Computed values

Crystal  Symmetry  System  Theory  Result
Cs2SnTeSe2  C2/m  -  HSE06  theoretical VBM–CBM gap 2.51 eV
TlYSe2  I4/mcm, #140  -  HSE06+D3  formation energy -1.33 eV/atom
NaPbBi7Si6O24  P3, #143  -  r2SCAN  bulk modulus K 57 GPa
Li12Mg5Zn4S15  Imm2, #44  -  r2SCAN  formation energy -1.42 eV/atom
Fe8Ga(11-20)  R-3, #148  -  r2SCAN  surface formation energy 2.45 J/m2
Cs2LiSiSe(001)  P-42m, #111  -  DD-RSH-CAM, as a correction to r²SCAN+rVV10  IP (DD-RSH-CAM) 1.97 eV; electron affinity χ calculated with DD-RSH-CAM -0.67 eV
MgZn3Pt2O8(110)  Cmm2, #35  -  r2SCAN  surface formation energy 1.58 J/m2
Mg3Pt17Ga4(110)  Pmmm, #47  -  r2SCAN  vacuum work function 4.95 eV
Cu5Al5GeO12  Pm, #6  -  r²SCAN+U+rVV10  shear modulus 67 GPa; modulus of elasticity in tension 171 GPa
TiWO2(PO4)2  P4/n  -  r²SCAN+U+rVV10  mean atomic volume 11.2 Å^3/atom
BaPd2Ga2  Fddd, #70  -  PBEsol  theoretical VBM–CBM gap 0.00 eV
ScPb  I41/amd, #141  neutral Sc vacancy (V_Sc), at the Sc-rich extreme  r2SCAN  formation energy E_f 2.01 eV